Simulation summary

Q: What does LDA give for V_Y^{×} in a sheet of YHSe2 (calculated in a cell of 32 atoms) (remark: doubtful)?
A: The electron affinity is 5.14 eV.

Q: What does HSE06 give for the (010) face of SnPb4S3Se2 (space group No. 44) (11.9 Å thick)?
A: The electron affinity is 3.01 eV.

Q: What does HSE06 give for the (11-20) surface of CsLiTiF6 (space group P312) (5.3 Å film)?
A: The electron affinity is 3.11 eV.

Q: What does LDA give for an isolated sheet of Pd2PtTe3Se3 (space group No. 146) (1 monolayer) (remark: doubtful)?
A: The electron affinity is 4.20 eV.